First-principles data

crystal, symmetry, case, functional, remark, result, observed
monoclinic HgZn5STe3Se2, Pm, -, M08-HX, -, theoretical E_g (direct) 3.685 eV, -
rhombohedral platinum, R-3m, -, GGA-PBEsol, -, bulk modulus 285 GPa, Pt (Fm-3m): bulk modulus = 277 GPa (isothermal)
tetragonal SrCuMnGe2, I-4m2, -, LDA, without LO-TO splitting, highest phonon wavenumber at q = 0 (without LO–TO splitting) 263 cm-1, -
orthorhombic TiMnFePt, Pmmm, "ε_[001] = -1.2%, uniaxial", GGA-PBEsol, -, atomic volume 13 Å3/atom, -